DFT results

[v2-sregTM] CaPt2GaPb (space group P4/nmm), biaxially strained by -1.6% in the (001) plane: DOS within ~0.2 eV of E_F = 0.474 states/eV per atom
[GGA-PBEsol] V5WFe4 (space group P4/mmm) (remark: doubtful): DOS within ~0.2 eV of E_F = 1.141 states/eV per atom, spin polarisation near the Fermi level = 44.07 %
[GGA-PBEsol] Sc3Cu4 (space group I4/mmm): DOS within ~0.2 eV of E_F = 0.730 states/eV per atom, spin polarisation near the Fermi level = 35.31 %, arithmetic mean of the Voigt and Reuss shear moduli = 39.62 GPa, VRH Young's modulus = 104.0 GPa, c11 = 126.0 GPa, c12 = 86.61 GPa
[DFT-LDA] L12 Fe3Ga (space group Pm-3m), uniaxial strain ε = +1.5% along [111]: DOS within ~0.2 eV of E_F = 0.741 states/eV per atom, mean magnitude of the group velocity on the Fermi surface = 2.577 10⁵ m/s, spin polarisation near the Fermi level = 6.64 %, maximum local spin moment = 2.199 μ_B, ΔE vs. the undeformed cell = 2.577 meV atom⁻¹, uniaxial normal stress (compression negative) = 4.975 GPa; vs experiment: unstrained Fe3Ga (Fm-3m): ordered moment = 1.5 μB (for Fe, 298 K, site A)